La6AlSi2 in Immm by r²SCAN -> net magnetic moment 0.00 μB per atom
Al2SiTe in I-42d by r²SCAN -> net magnetic moment 0.00 μB per atom
Yb(NO$_3$)$_3$ in #14 by r²SCAN (remark: the magnetic order is undecided) -> net magnetic moment 0.00 μB per atom
Sr$_{16}$Ge$_7$O$_{28}$(CO$_4$) in #1 by r2SCANh -> net magnetic moment 0.00 μB per atom
Cs$_2$LiAsO$_4$ in #36 by r²SCAN -> net magnetic moment 0.00 μB per atom
Ti4ZnBi2 in I4/mcm by r2SCAN+rVV10 -> net magnetic moment 0.69 μB per atom
K$_3$SbSe$_4$ in #161 by r²SCAN -> net magnetic moment 0.00 μB per atom
Ba$_7$Hg$_{31}$ in #187 by r²SCAN -> net magnetic moment 0.00 μB per atom
Zr3AsN in Cmcm by r²SCAN -> net magnetic moment 0.00 μB per atom
La$_3$Ni$_4$Ga$_4$ in #217 by r²SCAN -> net magnetic moment 0.11 μB per atom
HfTiSi4O12 in C2 by HSE06 -> net magnetic moment 0.00 μB per atom
Re$_3$Pd in #194 by r²SCAN -> net magnetic moment 0.00 μB per atom
RbDyHgTe3 in Cmcm by r²SCAN (remark: 4f moments left out) -> net magnetic moment 0.00 μB per atom
Ti6Co7 in R-3m by r²SCAN -> net magnetic moment 0.45 μB per atom
SrAl3 in P63/mmc by r²SCAN -> net magnetic moment 0.00 μB per atom
La8MgGa7O24 in P-1 by HSE06 -> net magnetic moment 0.03 μB per atom
Gd$_2$Mo$_3$O$_{12}$ in #15 by r2SCAN+U+rVV10 (remark: the magnetic order is undecided) -> net magnetic moment 0.82 μB per atom
Ga$_{31}$O$_{45}$(BO$_3$) in #146 by B3LYP -> net magnetic moment 0.00 μB per atom
HgGeSe in Imm2 by r2SCAN+rVV10 -> net magnetic moment 0.00 μB per atom
Ag$_2$CuAsO$_4$ in #1 by r²SCAN -> net magnetic moment 0.00 μB per atom
Na$_3$AgO$_2$ in #72 by HSE06 -> net magnetic moment 0.00 μB per atom
AgCr$_3$O$_8$ in #12 by r²SCAN -> net magnetic moment 0.00 μB per atom
Zn$_{16}$Hf$_{15}$VO$_{48}$ in #1 by r²SCAN (remark: the magnetic order is undecided) -> net magnetic moment 0.01 μB per atom
Zr2Cd3 in I4/mmm by r²SCAN (remark: the magnetic order is undecided) -> net magnetic moment 0.29 μB per atom
La$_4$Pt$_2$Bi in #63 by r²SCAN -> net magnetic moment 0.00 μB per atom
Fe$_3$Pd in #225 by r²SCAN -> net magnetic moment 2.31 μB per atom
ScSbTe3 in R3m by r2SCAN+rVV10 -> net magnetic moment 0.00 μB per atom
LuMoO$_4$ in #15 by HSE06 -> net magnetic moment 0.00 μB per atom
RhGe$_7$Te$_{16}$ in #5 by r2SCAN+rVV10 -> net magnetic moment 0.00 μB per atom
RuP$_3$ in #2 by HSE06 -> net magnetic moment 0.00 μB per atom
In$_2$Ir$_2$O$_7$ in #227 by r2SCAN+rVV10 -> net magnetic moment 0.18 μB per atom
HfMnFe$_4$ in #216 by r²SCAN -> net magnetic moment 1.91 μB per atom